Computed values

Formula	Case	Theory	Remark	Y 3d5/2 core-level binding energy (CLBE, from the surface's pre-adsorption vacuum level, aligned to one measured peak) [eV]
bixbyite-phase Y₂O₃(111) after hydroxylation, with 3.1 OH/nm² in bridging positions	surface Y atom (bonded to 5 O, and to Cl of the adsorbate; 1.2 Å below the adsorbate-free surface's top heavy atom) beside reacted MoO2Cl2 (split into ClMoO2 (on O and Y) and Cl (on Y)), surface coverage 0.52 nm⁻²	r²SCAN ΔSCF on r²SCAN+rVV10 geometries	its lab check passed, but had no case like this; its calibration, in a metal, may not carry over; other products may be lower; less sure for a transition metal in a compound	160.07